Simulation summary

## K4BeAs2 [R-3m]
r2SCAN results
mass density: 2.18 g/cm³
energy relative to competing phases: -57 meV/atom
cohesive energy: 2.41 eV atom⁻¹

## ordered Hg0.2Cd0.8Te [I-4, No. 82]
r2SCAN results
mass density: 6.07 g/cm³
energy relative to competing phases: 3 meV/atom
cohesive energy: 2.10 eV atom⁻¹